compound; system; functional; remark; result
unsupported w-ZnO(11-20) film (P6_3mc, 10 cation layers); clean surface; r²SCAN on r²SCAN+rVV10 geometries; not checked against measurements; "surface energy (mean of both faces) 1.17 J/m²; energy relative to the bulk wurtzite (P63mc) phase 211.6 meV per cation; magnitude of the difference between its faces' vacuum levels 0.00 eV"
methylated amorphous SiO2 (a model of SiOCH), with 2.8 Si-CH3 and 1.4 OH per nm²; "(1,3-cyclohexadiene)(p-cymene)ruthenium adsorbed on a full inhibitor layer of (dimethylamino)trimethylsilane (bound by SiMe3(NMe2) + H* → SiC3H9* + C2H7N; 0.7 per nm²), 1.45 nm² cell"; r²SCAN+rVV10; "not checked against measurements; one patch of a glass that a learned potential made; the slab may have a lower form"; molecular adsorption energy (negative if bound) -0.81 eV
cubic diamond (C); Co substitutional (Co_C), most stable geometry for each charge state; hybrid DFT (HSE06); a doubtful electronic state; "change in formation energy at a hydrostatic volume change of -1.5% (charge -1, Fermi level at the valence band top) 384 meV; change in formation energy at a hydrostatic volume change of +1.5% (charge -1, Fermi level at the valence band top) -376 meV; change in formation energy at -2% biaxial strain in the (001) plane in the most favourable orientation (charge -1, Fermi level at the valence band top) 661 meV; change in formation energy at +2% biaxial strain in the (001) plane in the most favourable orientation (charge -1, Fermi level at the valence band top) -1350 meV; change in formation energy at -1% strain under uniaxial stress along [110] in the most favourable orientation (charge -1, Fermi level at the valence band top) 97 meV; change in formation energy at +1% strain under uniaxial stress along [110] in the most favourable orientation (charge -1, Fermi level at the valence band top) -331 meV"
the gas-phase reaction IrO2 → Ir + O2; -; r²SCAN+rVV10//PBE0-D3(BJ); "the same calculation in ωB97M-V missed its lab check on main-group barriers; the saddle lies below the separated products"; activation enthalpy at 298 K (one step) 431.7 kJ/mol